First-principles data

crystal  system  theory  net atomic charge from Bader analysis for one Ge atom 0.7 Å from the center of the defect [e]  average partial charge from Bader analysis of 3 germanium atoms 2.5 Å away from the defect center [e]  average partial charge from Bader analysis of 3 germanium atoms 4.0 Å away from the defect center [e]  average partial charge from Bader analysis of 3 germanium atoms 4.2 Å away from the defect center [e]  average partial charge from Bader analysis of 3 germanium atoms 4.6 Å away from the defect center [e]  net atomic charge from Bader analysis for one Ge atom 4.8 Å from the center of the defect [e]
germanium-I  defect pair of hydrogen in an interstitial position and substitutional antimony, defect charge 0, lattice constants taken from experiment  r²SCAN  0.26  0.00  0.04  -0.02  0.02  0.00